{"formula": "Ca2Ru3Ir2B4", "sg": "Fmmm", "xc": "DFT-r2SCAN", "ρλ figure of merit along the worst transport axis [×10⁻¹⁶ Ω m²]": 18.2}
{"formula": "Pd₇AgP₂", "sg": "I4/mmm, tetragonal", "xc": "DFT-r2SCAN", "interband imaginary permittivity ε″ at 3 eV": 13, "interband imaginary permittivity ε″ at 5 eV": 5.5}